Simulation summary

crystal & space group & case & theory & remark & result \\
\hline
tin(IV) sulfide (SnS2) & No. 227 & - & PET-MAD-S 1.6+D3(BJ) (machine-learned potential) & - & total energy with respect to the P63mc structure -1.29 meV per atom \\
Sn3Ge4Si3 & No. 160 & - & PET-OMat-S (machine-learned potential) & - & formation energy from the elements 0.1 eV/atom \\
demicheleite-(Br) (bismuth sulfide bromide) & - & ε_[001] = +1.2%, uniaxial & PBE+D3(BJ) & - & CBM effective mass 0.39 m0 \\
TiHf2NbO8 & Pmmm & - & LDA & doubtful: the smearing may have much effect on the result & total magnetic moment per atom 0.0 Bohr magnetons per atom \\